According to HISS, an N vacancy near the interface of a SiO2 layer on top of Si3N4 (0.7 Å into the amorphous Si3N4 from interface 1) (remark: one site in one model; a metastable level in HSE06; the defect moves or rebonds away from this site; the same calculation in HSE06 missed its lab check) has a (+1/0) charge transition level above the a-Si3N4 VBM of 4.15 eV. According to HISS, hydrogen interstitial close to the amorphous Al2O3/amorphous Si3N4 interface (2.3 Å into the amorphous Si3N4 from interface 2, bonded to 1 N at charge +1, bonded to 1 Al + 1 Si at charge -1) (remark: one site in one model; a metastable level in HSE06; the H stays a proton, with its electrons on the stack's own atoms; its depth differs with its charge; the same calculation in HSE06 missed its lab check) has a (0/-1) charge transition level above the a-Si3N4 VBM of 0.55 eV.